Computed values

Compound, Space group, System, Theory, Remark, Result, expt.
tetragonal LaFeSi3, I4mm, -, DFT-HSE06, -, calculated band gap 0.00 eV, -
CaF2, Fm-3m, "(311) surface, 8.2 Å film", HISS, -, calculated band gap 8.24 eV, bulk CaF2 (Fm-3m): band gap = 12.0 eV (298 K)
hexagonal Zr2In, P6_3/mmc, "(11-20)-oriented surface, 10.0 Å slab", vdW-DF3-opt1, -, density of states within about 0.2 eV of the Fermi level 1.226 states/eV per atom, -
tetragonal AgCu7, P4/mmm, "(110)-oriented surface, 5.5 Å slab", DFT-PBEsol, -, surface energy 1.62 J/m2, -
trigonal LaIrCoO6, P312, "(11-20)-oriented surface, 10.1 Å slab", DFT-r2SCAN, doubtful, ionization potential 6.00 eV, -
orthorhombic K2AgVS4, Fddd, "(010)-oriented surface, 16.1 Å slab", DFT-r2SCAN, -, surface energy 0.27 J/m2, -
tetragonal RuRh2, I4/mmm, "(001)-oriented surface, 11.3 Å slab", PET-OMAD-S (machine-learned potential), -, surface energy 2.37 J/m2, -
orthorhombic WTiC2, Pmm2, "neutral tungsten vacancy, periodic cell with 32 atoms", HSEsol, -, density of states within about 0.4 eV of the Fermi level 0.434 states/eV per atom, -
La4Y6PdPt3, P1, -, DFT-r2SCAN, -, calculated band gap 0.00 eV, -
hexagonal Mg4IrPtIn2, P-6m2, "(11-20)-oriented surface, 9.2 Å slab", DFT-HSE06, doubtful: it includes the strain energy of another functional's geometry, surface energy 1.05 J/m2, -
Pb3Sn2S3Se2, I4mm, -, SCAN, -, calculated smallest direct gap 0.335 eV, -
tetragonal Zr3Pt5, P4/mmm, "substitutional yttrium impurity at the zirconium site (14-fold site), substituted fraction x = 1/12", DFT-PBEsol, -, density of states within about 0.4 eV of the Fermi level 0.477 states/eV per atom, -